First-principles data

Formula, System, Method, Remark, Quadrupole coupling C_Q of ¹⁷O [MHz]
amorphous InGaZnO4, "O atom (bonded to 2 Ga and 1 Zn; 3.57 Å from the defect) at interstitial H (charge -1; as a hydroxyl; nearest metals Zn at 2.5 Å, Ga at 2.7 Å, Zn at 2.7 Å, In at 2.8 Å and Zn at 2.8 Å)", HSE06 on r2SCAN geometries, "such values missed their lab check; a learned potential made the glass; metals trap two of the electrons, and in HSE06 such forms are almost never as stable as charge +1; includes a lasting rearrangement of the glass", 4.93